{"formula": "gaseous Ta(NEt)I3", "case": "name: (ethylimido)triiodotantalum", "xc": "ωB97M-V without VV10//ωB97X-D3(BJ)", "μ [D]": 2.02}
{"formula": "two-atom system of uncharged Be and Sr in free space", "case": "lowest state found, a positive value means Sr is the positive end of the dipole", "xc": "scalar-relativistic r2SCAN", "dipole moment with the atoms 0.8 Å apart [D]": 3.90, "dipole moment with the atoms 0.9 Å apart [D]": 4.52, "dipole moment with the atoms 1 Å apart [D]": 4.99, "dipole moment with the atoms 1.1 Å apart [D]": 5.33, "dipole moment with the atoms 1.2 Å apart [D]": 5.49, "dipole moment with the atoms 1.3 Å apart [D]": 5.38}
{"formula": "gaseous [Zn(Me-amd)2]2", "case": "Me-amd: N,N'-dimethylacetamidinato", "xc": "PBE0-D3(BJ)", "dipole moment [D]": 0.93, "E_HOMO [eV]": -5.12, "calculated HOMO–LUMO gap [eV]": 4.81, "ZPE correction to the electronic energy [kJ/mol]": 1382.8, "absolute entropy at 298 K (standard state) [J/(mol K)]": 918, "harmonic ν̃ of the most intense IR band [cm^-1]": 1636}
{"formula": "gaseous Pd(CO)3", "case": "name: tricarbonylpalladium", "xc": "ωB97M-V without VV10//ωB97X-D3(BJ)", "μ [D]": 0.00}
{"formula": "gaseous SnH3(NMe2)", "xc": "PBE0-D3(BJ)", "dipole moment [D]": 0.37, "E_HOMO [eV]": -6.09, "calculated HOMO–LUMO gap [eV]": 5.76, "ZPE correction to the electronic energy [kJ/mol]": 266.3, "absolute entropy at 298 K (standard state) [J/(mol K)]": 350, "harmonic ν̃ of the most intense IR band [cm^-1]": 1950}
{"formula": "gaseous GeClI2", "case": "name: chlorodiiodogermyl radical", "xc": "ωB97M-V without VV10//ωB97X-D3(BJ)", "μ [D]": 1.03}
{"formula": "gaseous As(OEt)", "case": "name: ethoxoarsenic", "xc": "ωB97M-V without VV10//ωB97X-D3(BJ)", "μ [D]": 1.25}
{"formula": "gaseous Ta(N(CH3)2)4(SiH3)", "xc": "ωB97X-D3(BJ)", "dipole moment μ [D]": 3.76}
{"formula": "gaseous MoH(CH2CHCH2)(SiHCl2)Cp(CO)", "xc": "ωB97X-D3(BJ)", "dipole moment μ [D]": 5.95}
{"formula": "gaseous TeOF3", "case": "name: trifluorooxotellurium", "xc": "ωB97M-V without VV10//ωB97X-D3(BJ)", "μ [D]": 3.08}
{"formula": "gaseous TiClI", "case": "name: chloroiodotitanium", "xc": "ωB97M-V without VV10//ωB97X-D3(BJ)", "μ [D]": 0.09}
{"formula": "gaseous Zr(vinyl)Cl3", "case": "name: trichloro(vinyl)zirconium", "xc": "ωB97M-V without VV10//ωB97X-D3(BJ)", "μ [D]": 3.11}